Calculated properties

monoclinic ZrO2 [P21/c], Al on Zr's site next to Ga on Zr's site by HSE06 → (0/2−) level relative to the valence band maximum 1.66 eV, (0/2−) level's depth below the conduction band minimum 3.55 eV